First-principles data

- isolated Ru adatom on Co(0001) whose top layer contains Cu at a fraction of 1/4: RPBE (remark: the added element's arrangement is assumed) minimum adatom–Co distance at the TS of the lowest-barrier hop 2.27 Å, height h at the TS of the most favorable hop, above the top atom of the clean surface 1.70 Å, QTAIM (Bader) charge at the saddle point of the lowest-barrier hop -0.07 e, adatom local spin magnetic moment, magnitude, by Hirshfeld analysis at the saddle of the minimum-barrier hop 2.20 μB